DFT results

Within PBE0-D3(BJ), gaseous BiH2I is found to have a R(Bi-H), central atom-ligand of 1.789 Å, a R(Bi-I), central atom-ligand of 2.806 Å, an intrinsic atomic orbital charge on the central Bi of 0.45 e and a Bader partial charge on the Bi centre of 0.93 e.